r2SCAN+rVV10 gives polar o-HfO2 with 6.25% of the cations replaced by Ni and 3.12% of the O sites left vacant as compensation (zero pressure, one Hf30Ni2O62 SQS) a Born effective charge Z* of Ni (average) of 2.14 e, a Born effective charge Z* of Hf (average) of 5.16 e and a Born effective charge Z* of O (average) of -2.57 e. r2SCAN+rVV10 gives P21/c Hf0.5Zr0.5O2 with 9.38% of the cations replaced by Ni, charge-balanced by O vacancies at 4.69% site concentration (zero pressure, one Zr15Hf14Ni3O61 SQS) a Born effective charge Z* of Ni (average) of 2.11 e, a Born effective charge Z* of Hf (average) of 5.12 e, a Born effective charge Z* of Zr (average) of 5.19 e and a Born effective charge Z* of O (average) of -2.55 e.